Calculated properties

Compound	Case	Theory	Remark	Quadrupole coupling C_Q of ¹⁷O [MHz]	Field-gradient asymmetry η
amorphous InGaZnO4 (a-InGaZnO4)	O atom (bonded to 2 In, 1 Ga and 1 Zn; 3.80 Å from the defect) at interstitial H (charge -1; as H on metal; nearest metals Zn at 1.7 Å, Zn at 1.8 Å, In at 2.2 Å, Zn at 2.5 Å and In at 3.2 Å)	r2SCAN	such values missed their lab check; a learned potential made the glass; usually not the lowest form at this charge	-1.49	0.61